DFT results

bare W(110), reaction MoCp2H2 → MoH(C5H5)2* + H* (MoCp2H2 = bis(cyclopentadienyl)dihydridomolybdenum) at a full inhibitor layer of bis(dimethylamino)dimethylsilane (bound by SiMe2(NMe2)2 → SiC4H12N* + C2H6N*; 1.3 per nm²), less one molecule per cell,, 1.48 nm² cell
functional: r²SCAN+rVV10
reacting Mo-H distance at the transition state: 2.39 Å
reacting H-W distance at the transition state: 1.82 Å